Computed values

Within r2SCAN+rVV10, a surface Si atom (bonded to 4 Ni, and to O of the adsorbate; 0.2 Å above the adsorbate-free surface's top heavy atom) beside intact adsorbed Co(CO)3(NO) on bare NiSi(010), in the setting Pnma, whose b is the shortest axis (coverage 0.89 per nm²) (remark: the thin slab distorts; the surface is metastable, as it has a lower form; partly dissociated, with a bond stretched by over 18%; a bond of the surface opens) is found to have a d_min(Si–Ni) of 2.24 angstrom, a distance from Si to its farthest bonded Ni neighbor of 2.63 angstrom and a silicon–oxygen bond distance to the adsorbate of 1.71 angstrom.